Calculated properties

Calculations on a neutral Si-on-Sn antisite (site 2 of 3) in Sn3Ge2Si3 in Pmm2 (32-atom cell) with PBEsol0 (remark: doubtful) yield a calculated widest gap near the Fermi level of 0.467 eV and a calculated gap between filled and empty levels of 0.467 eV.
With vdW-DF2, we obtain for I_S in 1T-tantalum disulfide (5.56% I) a density of states within about 0.4 eV of the Fermi level of 0.399 states/eV per atom.